r²SCAN+rVV10 with HSE06 band edges predicts that orthorhombic BaCO3(100) covered by H-phase Ti2AlN(0001) (remark: this method failed a lab check: a barrier's change between two metals on one substrate) has a φ_Bn of 2.05 eV and a φ_Bp of 4.22 eV.
r²SCAN+rVV10 gives face-centered cubic Ag(110) deposited on chalcopyrite CuInTe2(110), lattice match 2 a shortest interatomic distance across the interface of 2.60 Å and a potential step due to the interface dipole of -0.361 eV.
r²SCAN+rVV10 with HSE06 band edges gives cubic GaN(110) covered by trigonal PtSe2(0001), lattice match 2 (remark: this method failed a lab check: a barrier's change between two metals on one substrate) a φ_Bn of 1.59 eV and a φ_Bp of 1.41 eV.
r²SCAN+rVV10 predicts that cubic Na2Se(111) deposited on cubic SrCl2(111), lattice match 2 has a W_sep of 0.171 J/m2, a shortest interatomic distance across the interface of 2.73 Å and a potential step due to the interface dipole of 0.0749 eV.
r²SCAN+rVV10 predicts that cubic MgS(100) deposited on orthorhombic YCrO3(100), lattice match 3 has a W_sep of 1.14 J/m2, a shortest interatomic distance across the interface of 2.06 Å and a potential step due to the interface dipole of 0.448 eV.
r²SCAN+rVV10 with HSE06 band edges gives R3m GeTe(11-20) on I-42d CdSnAs2(110) a valence band offset (GeTe relative to CdSnAs2) of 0.594 eV and a conduction band offset (GeTe relative to CdSnAs2) of 1.11 eV.
r²SCAN+rVV10 with HSE06 band edges predicts that Cc Cu2GeSe3(010) on Pnma YScO3(100) has a valence band offset (Cu2GeSe3 relative to YScO3) of 3.35 eV and a conduction band offset (Cu2GeSe3 relative to YScO3) of -2.47 eV.
r²SCAN+rVV10 with HSE06 band edges gives the PbFCl-type LaSF(001)/hexagonal MoS2(0001) interface a valence band offset (LaSF relative to MoS2) of -1.42 eV and a conduction band offset (LaSF relative to MoS2) of -0.515 eV.
r²SCAN+rVV10 predicts that α-Li3N(10-10) deposited on trigonal CaZn2P2(0001) has a W_sep of 1.27 J/m2, a shortest interatomic distance across the interface of 2.00 Å and a potential step due to the interface dipole of -1.41 eV.
r²SCAN+rVV10 with HSE06 band edges gives the tetragonal Pb2ZrTiO6(100) [perovskite (110)]/tetragonal CdSiAs2(110) interface a valence band offset (Pb2ZrTiO6 relative to CdSiAs2) of -2.16 eV.
r²SCAN+rVV10 with HSE06 band edges gives P4/mbm RbAlF4(100) on Pnma Li3PO4(110), fit 2 a valence band offset (RbAlF4 relative to Li3PO4) of -1.99 eV and a conduction band offset (RbAlF4 relative to Li3PO4) of -0.290 eV.
r2SCAN meta-GGA gives Ta3Sc/a-ZrO2 (remark: a learned potential made the glass) a metal work function after separation from the dielectric of 3.33 eV and a work of separation W_sep without relaxation of 4.28 J/m2.
r²SCAN+rVV10 gives 1L GeSe/TiSe2 an ideal work of separation (unrelaxed) of 0.334 J/m2, an interlayer spacing at the contact of 3.28 Å, a contact work function of 5.51 eV and a vacuum level (VL) shift due to the added sheet of -0.431 eV.
r²SCAN+rVV10 predicts that the PtTe2/GeSe vdW heterojunction has an interlayer binding energy of 21.1 meV/Å², a d_int of 3.33 Å and an interface dipole barrier of -0.0155 eV.
r²SCAN+rVV10 predicts that monolayer PdS2 on Ta2Se has an ideal work of separation (unrelaxed) of 0.334 J/m2, an interlayer spacing at the contact of 3.09 Å, a contact work function of 3.78 eV and a vacuum level (VL) shift due to the added sheet of 0.595 eV.
r²SCAN+rVV10 predicts that full-Heusler Co2FeAl(111) deposited on hexagonal CdS(10-10) (remark: this method failed a lab check: work of separation) has a W_sep of 2.12 J/m2.
r2SCAN meta-GGA gives MgZn3Se4 (I-42m) a ρ_calc of 4.72 g/cm3, a ΔE vs. competing phases of 11 meV per atom and an E_coh per atom of 3.02 eV/atom.
r2SCAN meta-GGA gives Bi4Ta2O11 (P-1) a V/N of 14.6 Å³ per atom.
r²SCAN+rVV10 gives hexagonal Zr(0001) deposited on rhombohedral Ga2O3(0001) a shortest interatomic distance across the interface of 2.04 Å and a potential step due to the interface dipole of 0.679 eV.
r²SCAN+rVV10 gives face-centered cubic Pb(110) deposited on tetragonal SrCu2O2(100) a shortest interatomic distance across the interface of 2.40 Å and a potential step due to the interface dipole of 0.647 eV.
r²SCAN+rVV10 with HSE06 band edges predicts that F-43m TmNiSb(100) on P213 FeSi(100), fit 2 (remark: 4f levels left out) has a valence band offset (TmNiSb relative to FeSi) of 0.637 eV and a conduction band offset (TmNiSb relative to FeSi) of -0.436 eV.
r²SCAN+rVV10 with HSE06 band edges gives the monoclinic As2S3(010)/rhombohedral perovskite CsGeI3(11-20) interface a valence band offset (As2S3 relative to CsGeI3) of -1.06 eV and a conduction band offset (As2S3 relative to CsGeI3) of 0.573 eV.
r²SCAN+rVV10 with HSE06 band edges predicts that P63/mmc Mo2GaC(0001) on Fm-3m MnS(100) (remark: this method failed a lab check: a barrier's change between two metals on one substrate) has a φ_Bn of 0.935 eV and a φ_Bp of 1.88 eV.
r²SCAN+rVV10 gives P63mc GaN(10-10) on R-3m RbNdS2(10-11) a W_sep of 0.762 J/m2, a shortest interatomic distance across the interface of 2.29 Å and a potential step due to the interface dipole of 1.63 eV.
r2SCAN meta-GGA gives Ni3Ge on SiGe(001) an interface energy per unit area of 0.747 J/m2.
HSE06 with spin–orbit coupling gives In0.625Ga0.375As0.9375Sb0.0625/In0.625Ga0.375As on InP(110) a conduction band offset (In0.625Ga0.375As relative to In0.625Ga0.375As0.9375Sb0.0625) of -0.0170 eV, a valence band offset (In0.625Ga0.375As0.9375Sb0.0625 relative to In0.625Ga0.375As) of 0.107 eV, a calculated E_g(In0.625Ga0.375As0.9375Sb0.0625) of 0.463 eV and a calculated E_g(In0.625Ga0.375As) of 0.553 eV.
r²SCAN+rVV10 predicts that orthorhombic Sc2Se3(001) deposited on cubic Si(110), lattice match 2 has a W_sep of 1.09 J/m2, a shortest interatomic distance across the interface of 2.40 Å and a potential step due to the interface dipole of -0.787 eV.
r²SCAN+rVV10 predicts that B1 MgO(100) deposited on hexagonal Li3P(0001) has a W_sep of 0.760 J/m2, a shortest interatomic distance across the interface of 1.84 Å and a potential step due to the interface dipole of 0.244 eV.
r²SCAN+rVV10 predicts that Cr(110) on rhombohedral trifluoride-structured AlF3(01−12) (remark: this method failed a lab check: a work of adhesion's change between two substrates) has a W_sep of 0.820 J/m2, a metal–substrate work of adhesion W_a (not exceeding 2σ_metal) of 0.817 J/m2 and a contact angle θ of 138 degrees.
r²SCAN+rVV10 predicts that hexagonal VP(10-10) deposited on cubic SrTe(100) (remark: this method failed a lab check: work of separation) has a W_sep of 0.452 J/m2.
r²SCAN+rVV10 with HSE06 band edges predicts that 6H SiC(10-10) covered by cubic NdSe(100) (remark: this method failed a lab check: a barrier's change between two metals on one substrate; 4f levels left out) has a φ_Bn of 1.79 eV and a φ_Bp of 1.12 eV.
r²SCAN+rVV10 with HSE06 band edges gives the 3R-CuCrO2(01-12)/tetragonal InGaP2(100) [zincblende (110)] interface a valence band offset (CuCrO2 relative to InGaP2) of -0.598 eV and a conduction band offset (CuCrO2 relative to InGaP2) of 0.882 eV.